{"compound": "FeBe3", "space_group": "P4/mmm, no. 123", "system": "under uniaxial strain of -1.6% in the [110] direction", "method": "rev-vdW-DF2", "remark": "not the ground state", "N(E) within ~0.4 eV of EF [states/eV per atom]": 0.526, "largest atomic spin magnetic moment [μB]": 0.947, "energy difference ΔE with respect to the unstrained lattice [meV per atom]": 1.896, "longitudinal stress in uniaxial tension (+) or compression (−) [GPa]": -4.684}
{"compound": "Cu2CdSnSe3Te", "space_group": "Cm, no. 8", "method": "BEEF-vdW", "K0 [GPa]": 45}
{"compound": "ScPdAs", "space_group": "F-43m, no. 216", "method": "PET-OMat-S (machine-learned potential)", "wavenumber of the lowest-lying optical phonon at the Brillouin zone centre (negative if imaginary) [1/cm]": 163.4, "κl,avg (300 K) [W m⁻¹ K⁻¹]": 10.30, "average lattice thermal conductivity of the isotopically pure crystal at 300 K [W m⁻¹ K⁻¹]": 10.51}
{"compound": "alpha-B", "space_group": "R-3m", "method": "DFT (PBEsol)", "wavenumber of the lowest-lying optical phonon at the Brillouin zone centre (negative if imaginary) [1/cm]": 489.3}
{"compound": "LaAuAs", "space_group": "P3m1, no. 156", "method": "DFT (PBEsol)", "C13 [GPa]": 70.08, "C33 [GPa]": 88.40, "C44 [GPa]": 51.89, "intraband plasma frequency ωp (isotropic average) [eV]": 3.479, "free-carrier plasma energy in the ab plane [eV]": 3.325, "ωp ∥ c [eV]": 3.770}
{"compound": "SrH2", "space_group": "Pnma, no. 62", "system": "in the CaH2 lattice", "method": "hybrid DFT (HSE06)", "computed minimum vertical band gap [eV]": 5.048}
{"compound": "Rb2TaCl6", "space_group": "Fm-3m, no. 225", "method": "DFT (PBEsol)", "wavenumber of the lowest-lying optical phonon at the Brillouin zone centre (negative if imaginary) [1/cm]": 42.04}
{"compound": "BeCd3Se2Te2", "space_group": "Pmm2, no. 25", "method": "PET-OMat-S+D3(BJ) (machine-learned potential)", "mean atomic volume [A^3/atom]": 28.1}
{"compound": "Ag2TaNb5O16", "space_group": "P1", "method": "r2SCANh", "computed minimum vertical band gap [eV]": 2.974}
{"compound": "Mg4PtZnGe2", "space_group": "P-6m2, no. 187", "method": "hybrid DFT (HSE06)", "remark": "without LO-TO splitting", "highest optical phonon frequency at Γ [1/cm]": 317}
{"compound": "Hf3CN2", "space_group": "Immm", "method": "DFT (r2SCAN)", "computed energy gap [eV]": 0.00}
{"compound": "KTlTeSe4", "space_group": "Cm, no. 8", "method": "PET-OMat-S (machine-learned potential)", "mean atomic volume [A^3/atom]": 31.2}